{"compound": "HCOOH on Si(100)-(2×1) with each dimer atom capped by a single F", "system": "coverage 0.85 per nm², reacted: 1 of its O on 1 Si, its C on 1 Si, inserted into a surface bond, and in the surface 1 Si-Si bond opened", "method": "RPBE-D3//r²SCAN+rVV10", "remark": "not checked against measurements; other products may be lower", "reactive adsorption energy from the gas (negative if exothermic) [eV]": -0.84}
{"compound": "GaEt3 adsorbed on fluorinated β-Ga2O3(010), with 2.9 terminal F and 8.7 bridging F per nm²", "system": "coverage 0.73 per nm², reacted: split into GaC4H10 (on F) and C2H5 (on Ga), 1 Ga-C bond opened", "method": "HSE06-D3//r²SCAN+rVV10", "remark": "not checked against measurements; the surface is metastable, as it has a lower form; other products may be lower", "reactive adsorption energy from the gas (negative if exothermic) [eV]": -3.02}
{"compound": "H2/GaN(10-10) adsorption system with a bare substrate", "system": "coverage 1.01 per nm², reacted: split into H (on N) and H (on Ga), 1 H-H bond opened", "method": "ωB97M-V//r²SCAN+rVV10", "remark": "not checked against measurements; other products may be lower", "reactive adsorption energy from the gas (negative if exothermic) [eV]": -1.52}
{"compound": "F2 adsorbed on fluorinated rutile TiO2(110), with 5.2 terminal F and 5.2 bridging F per nm²", "system": "coverage 0.87 per nm², reacted: split into 2 × F (on Ti), 1 F-F bond opened", "method": "HSE06-D3//r²SCAN+rVV10", "remark": "not checked against measurements; depends on the slab's thickness; the surface is metastable, as it has a lower form; other products may be lower", "reactive adsorption energy from the gas (negative if exothermic) [eV]": 0.51}
{"compound": "AlEt3 adsorbed on W(110), with half a layer of O in threefold hollows (2×1)", "system": "coverage 0.88 per nm², reacted: split into AlC4H10 (on O) and C2H5 (on W), 1 Al-C bond opened", "method": "r²SCAN+rVV10", "remark": "not checked against measurements; counts from the monomer, though the vapour can be largely dimers; other products may be lower", "reactive adsorption energy from the gas (negative if exothermic) [eV]": -2.75}
{"compound": "ZrCl4 adsorbed on GaAs(110) with one OH on each top Ga and one H on each top As", "system": "coverage 0.74 per nm², reacted: split into ZrCl3 (on O) and Cl (on Ga), 1 Zr-Cl bond opened", "method": "rev-vdW-DF2//r²SCAN+rVV10", "remark": "not checked against measurements; the surface is metastable, as it has a lower form; other products may be lower", "reactive adsorption energy from the gas (negative if exothermic) [eV]": -1.80}
{"compound": "SiH(NMe2)3 adsorbed on bare monoclinic HfO2(001)", "system": "coverage 0.95 per nm², reacted: split into SiC4H13N2 (on Hf and O) and C2H6N (on Hf), 1 Si-N bond opened", "method": "r²SCAN+rVV10", "remark": "not checked against measurements; the surface is metastable, as it has a lower form; other products may be lower", "reactive adsorption energy from the gas (negative if exothermic) [eV]": -3.47}
{"compound": "SiH2I2 on hydroxylated bixbyite In2O3(111) with 3.4 bridging OH per nm²", "system": "coverage 0.56 per nm², reacted: split into SiH2 (on O) and 2 × I (on In), 2 I-Si bonds opened", "method": "rev-vdW-DF2//r²SCAN+rVV10", "remark": "not checked against measurements; other products may be lower", "reactive adsorption energy from the gas (negative if exothermic) [eV]": -3.17}
{"compound": "acetylacetone (enol) adsorbed on bare amorphous Al2O3", "system": "coverage 0.90 per nm², reacted: split into C5H7O2 (on Al) and H (on O), 1 O-H bond opened", "method": "RPBE-D3//r²SCAN+rVV10", "remark": "not checked against measurements; one small patch, and a learned potential made the glass; other products may be lower", "reactive adsorption energy from the gas (negative if exothermic) [eV]": -2.65}
{"compound": "GaMe3 adsorbed on bare β-Si3N4(10-10)", "system": "coverage 0.76 per nm², reacted: split into GaCH3 (on N) and 2 × CH3 (on Si), 2 Ga-C bonds opened", "method": "rev-vdW-DF2//r²SCAN+rVV10", "remark": "not checked against measurements; other products may be lower", "reactive adsorption energy from the gas (negative if exothermic) [eV]": -6.90}
{"compound": "SiH3(NMe2) adsorbed on α-cristobalite SiO2(101) with 4.9 OCH3 per nm²", "system": "coverage 0.61 per nm², reacted: split into SiH3 (on O) and C3H9N (with CH3 from the surface, unbound), 1 Si-N bond opened", "method": "HSE06-D3//r²SCAN+rVV10", "remark": "not checked against measurements; other products may be lower", "reactive adsorption energy from the gas (negative if exothermic) [eV]": -1.65}